DFT results

Task: estimate the PBEsol result for Cd3Pu (Pm-3m) (remark: not the ground state).
Answer: formation energy 0.0 eV/atom

Task: estimate the optPBE-vdW result for Br2La2Sn (R-3m).
Answer: formation energy -1.6 eV/atom